Within transition-state theory on r2SCAN+rVV10, the reaction Ru(PhEt)(Et-chd) → C16H21Ru* + H* (by C-H scission; Ru(PhEt)(Et-chd) = (1-ethyl-1,4-cyclohexadiene)(ethylbenzene)ruthenium) on clean W(110) (in-plane cell area 1.13 nm², pressure of the gas 10 Pa) (remark: this method missed its lab check on sticking probabilities; crowded by its periodic images) is found to have a log10 of the reverse rate constant in s⁻¹ (250 °C) of 4.8 and a log10 of the reaction probability per collision (250 °C) of 0.0.

Within transition-state theory on rev-vdW-DF2//r2SCAN+rVV10, the reaction MoF6 → MoF5* + F* on F-terminated amorphous Al2O3 (7.2 F nm⁻²) (in-plane cell area 1.11 nm², pressure of the gas 10 Pa) (remark: this method missed its lab check on sticking probabilities; a lower, reacted state exists; one patch of a glass that a learned potential made; the slab has a lower form) is found to have a log10 of the reverse rate constant in s⁻¹ (250 °C) of 11.1.